DFT results

Formula  Symmetry  Functional  Calculated least direct gap [eV]  Calculated band gap with spin-orbit coupling [eV]  Density [g/cm³]  Energy above competing phases [meV/atom]
AgCuCdSiS₄  I4̄  HSE06+D3  2.28  2.27  4.58  11